Computed values

[r²SCAN] Sc5Hf (Amm2): compression modulus = 64 GPa
[r2SCAN+rVV10] BSeF (P3m1): ratio of bulk to shear moduli (K/G) = 1.32, longitudinal wave speed c_L = 4.40 km s⁻¹, shear wave velocity = 2.70 km s⁻¹, average speed of sound = 2.98 km s⁻¹, Θ_D = 354 K, κ_ph,min = 0.87 W/m·K
[r²SCAN] Li3NdY2Se6 (C2/m): m_e*[010] = 0.43 m₀, electron effective mass along [100] = 0.43 m₀, electron effective mass perpendicular to the ab plane = 0.54 m₀
[r²SCAN] Li2Mn2N3 (C2/m): closest Mn–N contact distance = 1.78 Å, closest Li–N contact distance = 2.15 Å
[r2SCAN+rVV10] Rb3MgGe2Br9 (P-3m1): electron effective mass = 0.30 m₀
[r²SCAN] Sc3Ni8Sn (R3m): heat of formation = -0.44 eV/atom
[r2SCAN+U] RbCoCrF6 (C2/m): E above hull = 0.0 meV per atom, calculated density = 3.78 g/cc
[r²SCAN] La3Al2 (Immm): Drude plasma frequency = 2.92 eV, root mean square (RMS) electron velocity on the Fermi surface = 3.96 ×10⁵ m/s, resistivity–mean free path product (ρλ) = 23.7 ×10⁻¹⁶ Ω m², plasma frequency along the direction where it is lowest = 2.54 eV, max. plasma freq. = 3.19 eV, ρλ product along the best axis = 20.3 ×10⁻¹⁶ Ω m²
[r²SCAN] Li2MgGeS4 (Pmn21): V_zz(Li) = -0.042 ×10²¹ V/m², Li quadrupolar asymmetry parameter η_Q = 0.76, magnitude of the Li quadrupole coupling constant = 0.041 MHz, max. NQR freq. (Li) = 0.022 MHz, V_zz(Mg) = 0.41 ×10²¹ V/m², Mg quadrupolar asymmetry parameter η_Q = 0.00
[r2SCAN+U] K2Co(SeO4)2·6H2O (P21/c): electron effective mass along [100] = 0.61 m₀, electron effective mass perpendicular to the ab plane = 0.64 m₀, m_e*[010] = 0.66 m₀
[r²SCAN] TiRu5Ga4 (P4/mmm): product of resistivity and electron mean free path along the least favourable axis = 14.5 ×10⁻¹⁶ Ω m², transport spin polarization = 0.0 %
[r2SCAN+U] LiYbFeF6 (P-1): number of electrons in occupied 2p states per F atom = 5.7, mean energy of the filled fluorine 2p states measured from the valence band edge = -5.34 eV
[r2SCAN+rVV10] Tl6MnNbS8 (P-43m): electron effective mass = 0.56 m₀
[r²SCAN] V12Sn3Si (Pmmm): Fermi-level density of states = 0.87 per eV per atom
[r²SCAN] CuHf2F11 (C2/c): elastic shear modulus = 46.4 GPa, Young modulus = 112 GPa, transverse contraction ratio = 0.21, calculated density = 5.76 g/cc, hydrostatic bulk modulus = 57.7 GPa, universal anisotropy index A^U = 1.3
[r²SCAN] Cu3(OH)2F4 (P21/c): electron DOS mass m_de = 8.0 m₀, 300 K effective density of conduction-band states N_C = 5.6e+20 per cm³, energy offset of the next same-spin conduction band = 0.00 eV, E_CBM(opposite spin) − E_CBM = 0.12 eV, effective mass of holes = 5.2 m₀, hole density-of-states effective mass = 3.7 m₀
[r²SCAN] CaLaPd2Al4 (Amm2): Drude plasma frequency = 3.66 eV, root mean square (RMS) electron velocity on the Fermi surface = 4.39 ×10⁵ m/s, resistivity–mean free path product (ρλ) = 17.8 ×10⁻¹⁶ Ω m², plasma frequency along the direction where it is lowest = 3.28 eV, max. plasma freq. = 4.23 eV, ρλ product along the best axis = 14.0 ×10⁻¹⁶ Ω m²
[r2SCAN+rVV10] MgBi (C2/m): D(E_F) with spin-orbit interaction = 0.33 per eV per atom
[r2SCAN+rVV10] In4Ga2Bi3 (P-1): closest Ga–Bi contact distance = 2.92 Å, closest In–Ga contact distance = 2.92 Å, closest In–Bi contact distance = 3.23 Å
[r²SCAN] NbV2W (P4/mmm): number of electrons in occupied 4d states per Nb atom = 4.4, band center ε_4d − E_F of occupied Nb states = -1.84 eV, number of electrons in occupied 3d states per V atom = 3.9, band center ε_3d − E_F of occupied V states = -1.47 eV, number of electrons in occupied 5d states per W atom = 5.0, band center ε_5d − E_F of occupied W states = -2.18 eV
[r2SCAN+rVV10] C16H12Br2N4O (Fdd2): avg. Bader charge (C) = 0.14 e, avg. Bader charge (H) = 0.18 e, avg. Bader charge (O) = -1.27 e, avg. Bader charge (N) = -0.77 e, avg. Bader charge (Br) = -0.02 e
[r2SCAN+rVV10] SbSe2 (P-3m1): product of resistivity and electron mean free path along the least favourable axis = 27.9 ×10⁻¹⁶ Ω m²
[r²SCAN] Ca4Ni3Ga (Pmm2) (remark: metallic, and in good metals electrons carry most of the heat): ratio of bulk to shear moduli (K/G) = 2.10, longitudinal wave speed c_L = 4.44 km s⁻¹, shear wave velocity = 2.40 km s⁻¹, average speed of sound = 2.68 km s⁻¹, Θ_D = 280 K, κ_ph,min = 0.64 W/m·K
[r2SCAN+U+rVV10] CoAlCl6 (C2): electron effective mass = 6.30 m₀
[r2SCAN+rVV10] InSnCl3 (R3c): atomic volume = 29.5 Å^3/atom
[r2SCAN shifted to the HSE06 gap] In3Al2F9 (R-3c): n_∞ = 1.76, electronic dielectric constant = 3.08, optical constant n at 589 nm = 1.81, optical birefringence (λ → ∞) = 0.018, birefringence Δn at 589 nm = 0.016, reciprocal dispersive power = 19
[HSE06] C18H13ClN2O (P-1): calculated direct band gap = 2.14 eV, calculated energy gap including spin-orbit interaction = 2.14 eV
[r2SCAN+U] LiCu(SO4)(OH) (P21/m): number of electrons in occupied 2p states per O atom = 5.0, mean energy of the filled oxygen 2p states measured from the valence band edge = -3.32 eV
[r²SCAN] Ti3Ru2 (P4/mmm): 450 nm reflectance = 59 %, 550 nm reflectance = 59 %, 633 nm reflectance = 58 %, 650 nm reflectance = 57 %
[r2SCAN+rVV10] Au2SnTe (P21/m): heat of formation = -0.04 eV/atom
[r²SCAN] ZnGa2Al2 (Ibam): smallest zinc–zinc separation d_min = 2.40 Å, closest Ga–Al contact distance = 2.59 Å
[r2SCAN shifted to the HSE06 gap] KNaAgPS4 (I-4): n_o(589 nm) = 2.21, refractive index n_c at 589 nm = 2.12